{"compound": "a-InGaZnO4 (6.9 OH/nm²)", "system": "band of the N-H stretch of hydrogen-bonded NH bonded to C and Si (one mode per cell) at the reacting site before the step O-SiH2(NHtBu)* + H2O → O-SiH2(OH)* + tBuNH2 (earlier: SiH2(NHtBu)2 binds at O-H and loses NHtBu as tBuNH2), slab model with a cell area of 1.2 nm²", "method": "rev-vdW-DF2", "remark": "such values missed their lab check in r2SCAN+rVV10; one small patch, and a learned potential made the glass", "harmonic wavenumber [cm-1]": 3213}
{"compound": "Si substituting for Ti at the Σ5 (210)[001] symmetric tilt grain boundary in rock-salt TiN", "system": "one solute atom per 0.80 nm²", "method": "DFT-PBEsol", "remark": "not checked against measurements; the solute relaxes over 1 Å off that site", "segregation energy from a substitutional site in bulk TiN (negative if bound) (most stable site) [eV]": -0.24}
{"compound": "β-Si3N4", "system": "B(Si)-O(N), 3-coordinate N site, mean N–Si bond length 1.73 Å, spin-only moments 0 μB (charge 0) and 1 μB (charge -1)", "method": "HISS", "remark": "one charge is never the lowest (negative U); such values missed their lab check", "vertical photoionization energy (electron release from charge -1) [eV]": 2.02, "vertical emission energy if radiative (hole capture at charge -1) [eV]": 4.61}
{"compound": "Ru2Al3", "space_group": "I4/mmm", "system": "dissolved Li, rich limits set by the pure elements or spontaneous vacancies, ignoring other compounds", "method": "PBEsol on r2SCAN geometries", "remark": "the same calculation in r2SCAN missed its lab check; this route is in doubt", "equilibrium activation energy of diffusion by Ru vacancies, from its most stable site (Ru-rich) [eV]": 6.28, "equilibrium activation energy of diffusion by Al vacancies, from its most stable site (Ru-rich) [eV]": 2.92, "equilibrium activation energy of diffusion by Ru vacancies, from its most stable site (Al-rich) [eV]": 3.62, "equilibrium activation energy of diffusion by Al vacancies, from its most stable site (Al-rich) [eV]": 5.85}